With PBEsol+DMFT, we obtain for orthorhombic Pd2Se3 [Cmcm] a largest long-lived d-shell local moment in the paramagnetic state of 0.023 Bohr magnetons and a maximum short-time (τ = 0) d-shell moment of 0.807 Bohr magnetons.
With PBEsol+DMFT, we obtain for tetragonal InCuCo2 [P4/mmm] a largest long-lived d-shell local moment in the paramagnetic state of 1.179 Bohr magnetons, a maximum short-time (τ = 0) d-shell moment of 1.683 Bohr magnetons and a m*/m_band of 4.237.
Calculations on PtPdGe2 [Pmn21] with PBEsol+DMFT yield a largest long-lived d-shell local moment in the paramagnetic state of 0.000 Bohr magnetons, a maximum short-time (τ = 0) d-shell moment of 0.777 Bohr magnetons and a m*/m_band of 1.008.
With PBEsol+DMFT, we obtain for orthorhombic NiNbSi [Imma] a largest long-lived d-shell local moment in the paramagnetic state of 0.091 Bohr magnetons, a maximum short-time (τ = 0) d-shell moment of 1.721 Bohr magnetons and a m*/m_band of 1.227.
With PBEsol+DMFT, we obtain for tetragonal ZnMn6SiN2 [P4/mmm] a largest long-lived d-shell local moment in the paramagnetic state of 2.403 Bohr magnetons and a maximum short-time (τ = 0) d-shell moment of 2.874 Bohr magnetons.
Calculations on tetragonal Ru2BaSb2 [I4/mmm] with PBEsol+DMFT yield a largest long-lived d-shell local moment in the paramagnetic state of 0.051 Bohr magnetons, a maximum short-time (τ = 0) d-shell moment of 1.446 Bohr magnetons and a m*/m_band of 1.120.
Calculations on monoclinic FeLaC2 [Cc] with PBEsol+DMFT yield a largest long-lived d-shell local moment in the paramagnetic state of 0.892 Bohr magnetons, a maximum short-time (τ = 0) d-shell moment of 1.939 Bohr magnetons and a m*/m_band of 2.082.
Calculations on C15 Fe2Zr with PBEsol+DMFT yield a largest long-lived d-shell local moment in the paramagnetic state of 1.001 Bohr magnetons, a maximum short-time (τ = 0) d-shell moment of 2.066 Bohr magnetons and a m*/m_band of 2.234.
Calculations on alpha-VSr2O4 with PBEsol+DMFT yield a largest long-lived d-shell local moment in the paramagnetic state of 0.699 Bohr magnetons, a maximum short-time (τ = 0) d-shell moment of 1.575 Bohr magnetons and a m*/m_band of 2.163.
Calculations on orthorhombic Ni2Co3Mn3 [Immm] with PBEsol+DMFT yield a largest long-lived d-shell local moment in the paramagnetic state of 3.140 Bohr magnetons and a maximum short-time (τ = 0) d-shell moment of 3.398 Bohr magnetons.
Calculations on hexagonal IrFe3 [P63/mmc] with PBEsol+DMFT yield a largest long-lived d-shell local moment in the paramagnetic state of 0.454 Bohr magnetons, a maximum short-time (τ = 0) d-shell moment of 1.908 Bohr magnetons and a m*/m_band of 1.571.
With PBEsol+DMFT, we obtain for V3Cr2C2N3 [R3m] a largest long-lived d-shell local moment in the paramagnetic state of 2.696 Bohr magnetons and a maximum short-time (τ = 0) d-shell moment of 2.967 Bohr magnetons.
Calculations on β-Mn2V2O7 [C2/m] (-2.4% biaxial strain in the (001) plane, other dimensions held) with PBEsol+DMFT yield a largest long-lived d-shell local moment in the paramagnetic state of 4.787 Bohr magnetons and a maximum short-time (τ = 0) d-shell moment of 4.810 Bohr magnetons.
With PBEsol+DMFT, we obtain for tetragonal Ga6NiSr [P4/mmm] a largest long-lived d-shell local moment in the paramagnetic state of 0.028 Bohr magnetons, a maximum short-time (τ = 0) d-shell moment of 0.960 Bohr magnetons and a m*/m_band of 1.037.
With PBEsol+DMFT, we obtain for CrCd3 [Pm-3m] (remark: not the ground state) a largest long-lived d-shell local moment in the paramagnetic state of 4.089 Bohr magnetons and a maximum short-time (τ = 0) d-shell moment of 4.186 Bohr magnetons.
With PBEsol+DMFT, we obtain for HNiTe2 [Pmn21] a largest long-lived d-shell local moment in the paramagnetic state of 0.054 Bohr magnetons, a maximum short-time (τ = 0) d-shell moment of 0.910 Bohr magnetons and a m*/m_band of 1.091.
With PBEsol+DMFT, we obtain for TiIn2AlO6 [R3] (+2% biaxial strain in the (0001) plane) a largest long-lived d-shell local moment in the paramagnetic state of 0.949 Bohr magnetons and a maximum short-time (τ = 0) d-shell moment of 1.336 Bohr magnetons.
Calculations on L10 NiCo [P4/mmm] (started as P4/mmm) with PBEsol+DMFT yield a largest long-lived d-shell local moment in the paramagnetic state of 1.023 Bohr magnetons, a maximum short-time (τ = 0) d-shell moment of 1.670 Bohr magnetons and a m*/m_band of 2.441.
Calculations on orthorhombic Pt2Co3Fe3 [Fmmm] (-0.75% biaxial strain in the (010) plane) with PBEsol+DMFT yield a largest long-lived d-shell local moment in the paramagnetic state of 2.236 Bohr magnetons and a maximum short-time (τ = 0) d-shell moment of 2.614 Bohr magnetons.
With PBEsol+DMFT, we obtain for rhombohedral MnAg2SeO6 [R3] a largest long-lived d-shell local moment in the paramagnetic state of 2.945 Bohr magnetons and a maximum short-time (τ = 0) d-shell moment of 3.143 Bohr magnetons.
With PBEsol+DMFT, we obtain for trigonal Ni2Ir7 [P-31m] a largest long-lived d-shell local moment in the paramagnetic state of 0.147 Bohr magnetons, a maximum short-time (τ = 0) d-shell moment of 1.071 Bohr magnetons and a m*/m_band of 1.158.
With PBEsol+DMFT, we obtain for hexagonal AlPdPtPr [P63mc] a largest long-lived d-shell local moment in the paramagnetic state of 0.020 Bohr magnetons, a maximum short-time (τ = 0) d-shell moment of 0.726 Bohr magnetons and a m*/m_band of 1.003.
Calculations on trigonal CuNi2Co7 [P3m1] (-3.6% uniaxial strain along [0001]) with PBEsol+DMFT yield a largest long-lived d-shell local moment in the paramagnetic state of 0.775 Bohr magnetons, a maximum short-time (τ = 0) d-shell moment of 1.609 Bohr magnetons and a m*/m_band of 2.119.
With PBEsol+DMFT, we obtain for 1T-palladium diselenide (-1% uniaxial strain along [1-100]) a largest long-lived d-shell local moment in the paramagnetic state of 0.040 Bohr magnetons, a maximum short-time (τ = 0) d-shell moment of 0.961 Bohr magnetons and a m*/m_band of 1.034.
Calculations on cubic SnCoIrMn [F-43m] with PBEsol+DMFT yield a largest long-lived d-shell local moment in the paramagnetic state of 3.773 Bohr magnetons and a maximum short-time (τ = 0) d-shell moment of 3.897 Bohr magnetons.
With PBEsol+DMFT, we obtain for tetragonal Pt5Ni3Si4 [I-42m] (I-42m order with 42% unlike pairs) a largest long-lived d-shell local moment in the paramagnetic state of 0.062 Bohr magnetons, a maximum short-time (τ = 0) d-shell moment of 0.977 Bohr magnetons and a m*/m_band of 1.119.
Calculations on tetragonal MnMgSe2 [P4/mmm] with PBEsol+DMFT (remark: not the ground state) yield a largest long-lived d-shell local moment in the paramagnetic state of 4.493 Bohr magnetons and a maximum short-time (τ = 0) d-shell moment of 4.537 Bohr magnetons.
With PBEsol+DMFT, we obtain for tetragonal Ir6FeRu [P4/mmm] a largest long-lived d-shell local moment in the paramagnetic state of 1.157 Bohr magnetons, a maximum short-time (τ = 0) d-shell moment of 2.148 Bohr magnetons and a m*/m_band of 1.449.
With PBEsol+DMFT, we obtain for monoclinic AgPt2Ni3 [Cm] (on the lattice of Ru3Pt2Ag) a largest long-lived d-shell local moment in the paramagnetic state of 0.581 Bohr magnetons, a maximum short-time (τ = 0) d-shell moment of 1.065 Bohr magnetons and a m*/m_band of 2.554.
With PBEsol+DMFT, we obtain for rhombohedral Rh6W7 [R-3m] (on the lattice of Hf7Rh6) a largest long-lived d-shell local moment in the paramagnetic state of 0.069 Bohr magnetons, a maximum short-time (τ = 0) d-shell moment of 1.303 Bohr magnetons and a m*/m_band of 1.058.
Calculations on tetragonal CdPt2Cr [P4/mmm] (+2.4% uniaxial strain along [110]) with PBEsol+DMFT yield a largest long-lived d-shell local moment in the paramagnetic state of 3.549 Bohr magnetons and a maximum short-time (τ = 0) d-shell moment of 3.780 Bohr magnetons.
With PBEsol+DMFT, we obtain for cubic Mn3As [Pm-3n] a largest long-lived d-shell local moment in the paramagnetic state of 1.348 Bohr magnetons, a maximum short-time (τ = 0) d-shell moment of 2.358 Bohr magnetons and a m*/m_band of 2.882.